Compound & Space group & System & Theory & Nearest-neighbour Ce–N distance, charge state +1 [angstrom] & Displacement of Ce from the lattice site in charge state +1 [angstrom] & Nearest-neighbour Ce–N distance, charge state 0 [angstrom] & Displacement of Ce from the lattice site in charge state 0 [angstrom] & Nearest-neighbour Ce–N distance, charge state -1 [angstrom] & Displacement of Ce from the lattice site in charge state -1 [angstrom] \\
\hline
YAl3N4 & Cm & Ce on Al's site, an ordered alloy, on the 2a site with 4 N neighbours at a mean 1.96 Å & r2SCAN meta-GGA & 2.20 & 0.02 & 2.28 & 0.01 & 2.30 & 0.05 \\